diamond cubic silicon (Fd-3m), Hf at an interstitial site (Hf<sub>i</sub>), charge +1, spin 3/2, about Td symmetry, nucleus: Si with 4 Si at 2.34 to 2.46 Å and 1 Hf at 2.80 Å, 2.8 Å from the atom with the most spin, mean of 6 alike by DFT-HSE06 => net spin within the atom's Voronoi cell 0.151 electrons, s contribution to the site's PAW-sphere spin magnetisation 0.001 electrons, l = 1 component of the spin population in the atom's PAW sphere 0.037 electrons, N<sub>d</sub>↑ − N<sub>d</sub>↓ in the atom's PAW sphere 0.004 electrons
ferroelectric orthorhombic hafnium oxide, hafnium–oxygen divacancy (V<sub>Hf</sub>–V<sub>O</sub>), charge -1, spin 1/2, on the O site with 3 Hf at a mean 2.10 Å, about C1 symmetry, nucleus: Hf with 8 O at 2.05 to 2.71 Å, 2.71 Å from the atom with the most spin by PBEsol on HSE06 geometries (remark: this charge is never the stable one; the electron may be partly the host's own) => net spin within the atom's Voronoi cell -0.006 electrons
beta-silicon nitride, Al-O pair (Al<sub>Si</sub>–O<sub>i</sub>), charge +1, spin 1, about C1 symmetry, nucleus: Si with 4 N at 1.72 to 1.74 Å, 3.49 Å from the atom with the most spin by PBEsol on HSE06 geometries => net spin within the atom's Voronoi cell 0.007 electrons
wurtzite GaN (P63mc), Mn on Ga's site, charge -1, spin 5/2, about C3v symmetry, nucleus: Mn with 4 N at 2.07 to 2.08 Å, part of the defect and with the most spin by DD-PBE0 on HSE06 geometries => net spin within the atom's Voronoi cell 4.524 electrons
3C-silicon carbide, N at an interstitial site (N<sub>i</sub>), 3C polytype, charge 0, spin 1/2, about C2v symmetry, nucleus: Si with 4 C at 1.88 to 1.89 Å, 3.1 Å from the atom with the most spin, mean of 2 alike by DFT-HSE06 => net spin within the atom's Voronoi cell 0.001 electrons, s contribution to the site's PAW-sphere spin magnetisation 0.001 electrons
alpha-quartz SiO2 (P3221), interstitial F next to interstitial H, charge +1, spin 1/2, about C1 symmetry, nucleus: F with 1 Si at 1.63 Å, part of the defect, 2.08 Å from the atom with the most spin by DFT-HSE06 (remark: HSE06, which gave the structure, may spread the hole too far) => net spin within the atom's Voronoi cell 0.136 electrons, s contribution to the site's PAW-sphere spin magnetisation 0.003 electrons, l = 1 component of the spin population in the atom's PAW sphere 0.131 electrons
sinoite (disilicon dinitride oxide), N-vacancy pair (N<sub>O</sub>–V<sub>O</sub>), charge +2, spin 1/2, about Cs symmetry, nucleus: Si with 4 N at 1.68 to 1.75 Å, 1.68 Å from the atom with the most spin, mean of 2 alike by DFT-HSE06 => net spin within the atom's Voronoi cell 0.001 electrons, s contribution to the site's PAW-sphere spin magnetisation -0.004 electrons, l = 1 component of the spin population in the atom's PAW sphere -0.009 electrons, N<sub>d</sub>↑ − N<sub>d</sub>↓ in the atom's PAW sphere 0.007 electrons
zinc-blende indium phosphide (F-43m), indium–phosphorus divacancy (V<sub>In</sub>–V<sub>P</sub>), charge -1, spin 1/2, about C3v symmetry, nucleus: P with 4 In at 2.56 Å, 6.32 Å from the atom with the most spin, mean of 6 alike by r2SCAN on HSE06 geometries (remark: this charge is never the stable one) => net spin within the atom's Voronoi cell 0.007 electrons
α-alumina, F-H pair (F<sub>O</sub>–H<sub>i</sub>), charge -1, spin 1/2, about C1 symmetry, nucleus: F with 2 Al at 1.82 to 1.95 Å and 1 H at 2.00 Å, part of the defect, 2.87 Å from the atom with the most spin by DFT-HSE06 (remark: this charge is never the stable one) => net spin within the atom's Voronoi cell 0.071 electrons, s contribution to the site's PAW-sphere spin magnetisation 0.003 electrons, l = 1 component of the spin population in the atom's PAW sphere 0.033 electrons